{"formula": "ordered ZrNi2In0.5Ga0.5", "sg": "P-3m1, no. 164", "xc": "GGA-PBEsol", "density of states within about 0.2 eV of the Fermi level [states/eV per atom]": 0.645, "shear modulus (Hill average) [GPa]": 61.38, "Young's modulus (Hill average) [GPa]": 163.3, "elastic constant C11 [GPa]": 254.1, "elastic constant C12 [GPa]": 127.5, "elastic constant C13 [GPa]": 109.8}
{"formula": "Nb5Ge2Sb", "sg": "I4/mcm", "case": "neutral Nb vacancy (4-fold site), 32-atom cell, from the pure elements", "xc": "HSE06", "remark": "doubtful: it includes the strain energy of another functional's geometry", "formation energy [eV]": 1.88}
{"formula": "MgCd5S2Te4", "sg": "Cm", "case": "neutral Mg interstitial, 24-atom cell", "xc": "HSE06", "largest shift of a host atom [Å]": 1.545}
{"formula": "Ta2VPd9", "sg": "P4/mmm, no. 123", "case": "neutral palladium vacancy (Vac_Pd) (site 3 of 4), 24-atom cell, from the pure elements", "xc": "vdW-DF2", "remark": "not the ground state; doubtful: it includes the strain energy of another functional's geometry", "formation energy [eV]": 0.55}
{"formula": "Ni3PtSi4Ge4", "sg": "I4/mmm", "xc": "GGA-PBEsol", "density of states within about 0.4 eV of the Fermi level [states/eV per atom]": 0.331, "shear modulus (Hill average) [GPa]": 37.89, "Young's modulus (Hill average) [GPa]": 104.3, "highest zone-centre vibration of the computed cell [cm⁻¹]": 411.0, "energy of mixing from NiSiGe and PtSiGe in the P4/mmm structure [meV/atom]": 8.451, "Poisson's ratio (Hill average)": 0.376}
{"formula": "Ba3SnCl2", "sg": "Immm, no. 71", "case": "(001) slab, 13.7 Å film", "xc": "r²SCAN", "ionization potential [eV]": 1.63}
{"formula": "La6GeTe5", "sg": "C2/m", "case": "Se substituting for Te (site 3 of 3), 1 in 15", "xc": "r²SCAN", "density of states within about 0.4 eV of the Fermi level [states/eV per atom]": 0.546}
{"formula": "Ti2VSi3", "sg": "Amm2, no. 38", "case": "(010) slab, 7.5 Å film", "xc": "HISS", "density of states within about 0.2 eV of the Fermi level [states/eV per atom]": 0.407}
{"formula": "LaSeO3F", "sg": "P21/m, no. 11", "case": "(001) slab, 6.7 Å film", "xc": "r2SCAN+D3(BJ)-ATM", "ionization potential [eV]": 6.11}
{"formula": "Mo5S7SeTe2", "sg": "Cm", "xc": "r2SCAN+D3(BJ)", "lattice constant a [Å]": 13.12, "lattice constant b [Å]": 3.255, "lattice constant c [Å]": 14.70, "density [g/cm³]": 5.812, "mean distance to the nearest neighbour [Å]": 2.444, "β of the conventional cell [°]": 109.1}
{"formula": "Zr2Ti2Fe2As3", "sg": "Amm2", "xc": "r²SCAN", "elastic Debye temperature [K]": 430.1}
{"formula": "V12MnAl3", "sg": "Pmmm, no. 47", "case": "neutral vanadium vacancy (Vac_V) (site 2 of 5), 32-atom cell, from the pure elements", "xc": "r²SCAN", "formation energy [eV]": 2.37}
{"formula": "rock-salt YN", "sg": "Fm-3m, no. 225", "case": "silicon atom occupying a nitrogen lattice site (SiN), 1 in 27", "xc": "r2SCAN+D3(BJ)", "substitution energy [eV]": 6.57}
{"formula": "SrMnTeO6", "sg": "P312", "case": "(11-20) surface, 5.1 Å film", "xc": "HSE06", "largest spin moment on one atom [μB]": 2.451}
{"formula": "Ti4GaGe7", "sg": "C2", "case": "Si substituting for Ge (site 1 of 5), 1 in 28", "xc": "GGA-PBEsol", "substitution energy [eV]": -0.11}
{"formula": "Pb5CdS3Se3", "sg": "Pmm2, no. 25", "case": "iodine atom occupying a sulfur lattice site (IS) (site 1 of 3), 1 in 6", "xc": "LDA", "substitution energy [eV]": 0.60}